{"compound": "TaAu", "space_group": "P4/nmm, no. 129", "method": "PET-OMAD-S (machine-learned potential)", "lowest optical phonon frequency at Γ (imaginary shown as negative) [cm⁻¹]": 55.02}
{"compound": "HgGa2SeTe3", "space_group": "P1, no. 1", "method": "vdW-DF-cx", "computed lowest direct band-gap energy E_dir [eV]": 0.748}
{"compound": "Ba2LiAuAs2", "space_group": "P-6m2, no. 187", "system": "ε_biax = +2% in the (10-10) plane, all other strains zero", "method": "HISS+SOC", "strain energy Es [meV/atom]": 7.518, "mean in-plane stress (negative in compression) [GPa]": 2.111}
{"compound": "9R perovskite barium metasilicate", "system": "under biaxial strain of -1.2% in the (11-20) plane", "method": "PET-OMat-S (machine-learned potential)", "strain energy Es [meV/atom]": 3.596, "mean in-plane stress (negative in compression) [GPa]": -3.988}